{"formula": "half-Heusler TiNiSn", "xc": "optB86b-vdW", "E_form [eV atom⁻¹]": -0.56}